{"compound": "TaW2Mo5", "space_group": "I4/mmm", "method": "DFT-PBEsol", "density of states within about 0.4 eV of the Fermi energy [states/eV per atom]": 0.487}